compound; symmetry; case; method; remark; result
BaZnAsF; P4/nmm; (1 0 1) surface plane, outermost layer As, subsurface ZnF, from the bulk band edges; HSE06; -; ionization potential 4.42 eV
Ba2GaGeN; P21/m; point defect Mg_Ga, defect formation energy minimized over growth conditions; r2SCAN+rVV10 with HSE06 band edges; further charges may be stable; formation energy with Fermi level in mid gap 0.94 eV
SrRu2P2; I4/mmm; (1 0 3) surface plane, outermost layer Ru, subsurface P; r2SCAN; -; surface energy 1.32 J/m2
Al3.5B0.5C3; R-3m; statistically disordered mixed crystal; HSE06; -; calculated band gap 2.16 eV
MgCo2Si; P4/mmm; (0 0 1) surface plane, outermost layer Mg, subsurface Co; r2SCAN; -; work function 3.60 eV
Sc2Ni2In; P4/mbm; neutral point defect V_Ni, Ni-rich limit; r2SCAN; -; "unrelaxed formation energy 0.79 eV; change of net moment 0.0 μB"
diamond cubic Si; Fd-3m; Ga_Si–Pt_Si; r2SCAN; -; "binding energy (positive if they attract) (Ga_Si(-1) + Pt_Si(+2) → Ga_Si–Pt_Si(+1)) 0.98 eV; binding energy (positive if they attract) (Ga_Si(-1) + Pt_Si(+1) → Ga_Si–Pt_Si(0)) 0.63 eV; binding energy (positive if they attract) (Ga_Si(-1) + Pt_Si(0) → Ga_Si–Pt_Si(-1)) 0.28 eV"
YSi0.5Ga0.5; Cmcm; random alloy; r2SCAN; -; mean sizes of spin moments in atomic spheres (Y) 0.07 μB
LiYbO2; I41/amd; (1 0 1) surface plane, outermost layer Li2O2, subsurface Yb2O; r2SCAN; -; moment within spheres of topmost atoms (Yb) 0.90 μB
Fe2CoGe; F-43m; (111) surface, ending in half a plane of Fe over Ge; r2SCAN; -; work function 4.25 eV
trigonal Se; P3121; point defect Cu_i; r2SCAN+rVV10 with HSE06 band edges; -; "transition level above valence band (+1/0) 0.81 eV; transition level below conduction band (+1/0) 0.76 eV; transition level above valence band (0/-1) 1.05 eV; transition level below conduction band (0/-1) 0.52 eV; transition level above valence band (-1/-3) 1.50 eV; transition level below conduction band (-1/-3) 0.07 eV"
Sc8Ru2Ga; Imm2; (0 1 0) surface plane, outermost layer a half-occupied layer of Sc2Ga, subsurface Sc; r2SCAN; -; outer atoms move out from slab middle (Ga) -0.24 Å
ScAlO3 perovskite; -; point defect Cl_O, 4c site (0.46, 0.25, 0.62); r2SCAN with HSE06 band edges; further charges may be stable; "transition level above valence band (+1/0) 5.64 eV; transition level below conduction band (+1/0) 0.94 eV"
K2LiAlP2; Ibam; point defect P_i; r2SCAN with HSE06 band edges; -; "transition level above valence band (+2/+1) 0.03 eV; transition level below conduction band (+2/+1) 2.61 eV; transition level above valence band (0/-1) 1.34 eV; transition level below conduction band (0/-1) 1.30 eV"
TaRhGe; Pnma; P in dilute solid solution; r2SCAN; it replaces Ge; "heat of solution at saturation -0.06 eV; change of volume -3.6 Å³ per solute atom"
C36H34N2NiO6; P-1; (0 1 -1) surface plane, outermost layer H, subsurface H (out of C2OH), H, CH, H, H (out of CH2), C2H (out of C3H2), C (out of CN), N (out of CN), CH (out of C3H2), CH (out of CH2), H, C, C2O (out of C2OH) and 3 H, from the bulk band edges; r2SCAN+rVV10; -; electron affinity 2.70 eV
GeSiS4; I-4; point defect Ge_Si; r2SCAN with HSE06 band edges; further charges may be stable; "unpaired electrons (charge +1) 1; unpaired electrons (charge 0) 0.00"
HfZrO4; Pc; Y_Zr–H_i, alloy with ordered site occupancy; PBE0; -; "transition level above valence band (+1/0) 0.85 eV; transition level above valence band (0/-2) 4.42 eV"
wurtzite AlN; P63mc; B_Al–C_N; HSE06; B_Al–C_N(+3) has rearranged away from the named sites; "transition level above valence band (+3/+2) 0.97 eV; transition level below conduction band (+3/+2) 4.63 eV"
4H-SiC; -; Ti_Si–V_Si; HSE06; "Ti_Si–v_Si(+1) can rearrange into a lower defect; Ti_Si–v_Si can rearrange into a lower defect; v_Si can rearrange into a lower defect"; binding energy (positive if they attract) (Fermi level at the valence band's top) -0.02 eV
monoclinic ZrO2; P21/c; Ca on Zr's site next to Mg on Zr's site; r2SCAN; -; metastable transition level above valence band (-3/-4) 1.13 eV
Zn3BeSe4; P-43m; point defect H_i, defect formation energy minimized over growth conditions; r2SCAN with HSE06 band edges; -; "formation energy with Fermi level at valence band top (charge +1) 0.86 eV; formation energy with Fermi level at valence band top (charge -1) 3.88 eV"
HfZr3O8; P1; O vacancy, site 1a at 0.34 0.36 0.4; r2SCAN with HSE06 band edges; further charges may be stable; "unpaired electrons (charge +2) 0.00; unpaired electrons (charge +1) 1; unpaired electrons (charge 0) 0.00; unpaired electrons (charge -1) 1; unpaired electrons (charge -2) 0.00"
RhSi3P3; P21; (1 0 0) surface plane, outermost layer Si, subsurface P, P, Si and Si, from the bulk band edges; HSE06; -; ionization potential 5.72 eV